monoclinic hafnium oxide (P2$_1$/c, no. 14), complex formed by a niobium atom occupying a hafnium lattice site and a barium atom occupying a hafnium lattice site (Nb$_{Hf}$–Ba$_{Hf}$), most stable configuration of each charge state by DD-r²SCAN (remark: the pair may not be bound; not checked against measurements) => (-2/-3) level relative to the valence band maximum 5.48 eV, pressure coefficient of the (-2/-3) transition level relative to the valence band maximum 26 meV/GPa, pressure derivative of the (-2/-3) level depth below the conduction-band minimum -19 meV/GPa